Nb2Sb4Si4TaV (I4mm) (cell parameters taken from Nb2TaVGe4Sb4) was studied in DFT (r2SCAN), where its nearest-neighbor distance averaged over all atoms equals 2.716 Å and its ⟨d⟩ from the Si site to its 8 NNs equals 2.654 Å.
Within hybrid DFT (HSE06), ordered HgTe0.5S0.5 (P1) is found to have a calculated energy band gap of 1.24 eV.
Sn2Ta (Fddd) was studied in DFT (r2SCAN), where its heat of formation equals 0.01 eV atom⁻¹.
As2GeTi4Zr2 (Amm2) (+2% biaxial strain parallel to (001)) was studied in PET-MAD-S 1.6 (machine-learned potential), where its elastic strain energy equals 8.818 meV per atom and its average in-plane normal stress (+ tensile, − compressive) equals 3.955 GPa.